dissociation of adsorbed Mo(cyclo[C(CHCH₃)CHCHCHCHCH]) into Mo* and cyclo[C(CHCH₃)CHCHCHCHCH]* on Mo(110) / RPBE//rev-vdW-DF2 (remark: this method puts whole depositions too far uphill) / surface reaction energy ΔE, each adsorbate in its own cell -0.30 eV
gaseous SiH2(NMe3)⁺, doublet, cation of: dihydrido(trimethylamine)silicon / ωB97X-D3(BJ) / E_ZPE 3.835 eV
a-InGaZnO₄ at a low density of 4.75 g/cm³, O atom (bonded to 1 In and 2 Ga; 3.45 Å from the defect) at an O vacancy (charge +2; the missing O was bonded to 1 In, 1 Ga and 1 Zn; nearest metals In at 2.4 Å, Zn at 2.5 Å, Ga at 3.0 Å, Ga at 3.4 Å and Zn at 3.8 Å) / LAK on r2SCAN geometries (remark: such values missed their lab check; a learned potential made the glass; includes a lasting rearrangement of the glass) / oxygen-17 quadrupolar coupling C_Q 4.87 MHz
one N atom replacing one O atom in a-Ga₂O₃, O site, d(Ga–O) = 1.84, 1.84, 1.91 Å in the defect-free cell / DD-PBE0 (remark: a learned potential made the glass; not checked against measurements, and a related check on crystals missed; one site in one model; may include the glass's own relaxation) / E_c − ε(-1/+1) 2.57 eV / ε(-1/+1) − E_v 2.36 eV
Al(CH2CHCH2)I2 adsorbed on Al/Ni-terminated NiAl(110) / RPBE//rev-vdW-DF2 (remark: the same calculation in rev-vdW-DF2 missed its lab check; a bond is so stretched that an adsorbate may be little more than its pieces; some starts fell apart, so it may be short-lived) / E_ads (negative if bound) -0.79 eV / formation energy w.r.t. Al(s) + CH₄(g) + HI(g) + H₂(g) 1.02 eV
Ce-doped polar orthorhombic ZrO₂ (Pca2₁) with Ce on 6.25% of cation sites, (001) film, -2% biaxial strain, Zr₃₀Ce₂O₆₄ SQS cell, homogeneous polarization switching with polar and spacer layers interchanged / r2SCAN+rVV10 (remark: not checked against measurements) / switching barrier E_b 33.8 meV per formula unit / energy of the switched state relative to the initial state, with the dopant sites unchanged 0.0 meV per formula unit / switched charge density along c divided by two (P_s) 57.2 μC/cm2
monoclinic HfO2 (P21/c), interstitial F next to interstitial H, charge -1, spin 1/2, about C1 symmetry, nucleus: Hf with 7 O at 2.07 to 2.25 Å, 3.19 Å from the atom with the most spin / PBEsol on HSE06 geometries (remark: this charge is never the stable one) / N↑ − N↓ in the atom's Voronoi cell 0.138 electrons
deposition of WSi₂(s) from W(CO)₆(g) and 2 SiH₄(g), releasing 6 CO(g) and 4 H₂(g) / r2SCAN+rVV10//rev-vdW-DF2 (remark: this method missed its lab check, putting depositions too far uphill) / electronic energy change of the reaction, ΔE 3.74 eV / reaction free energy at 200 °C with each gas at 1 bar -1.02 eV / reaction free energy at 300 °C with each gas at 1 bar -1.92 eV / reaction free energy at 400 °C with each gas at 1 bar -2.82 eV